Calculated properties

Cu on B in LAU-type silica with 4 Ge by PBE-D3 => energy released on binding CO 190 kJ/mol, energy released on binding CO2 45.3 kJ/mol, D_calc 2.41 g/cm3, pore-limiting diameter (PLD) 3.4 Å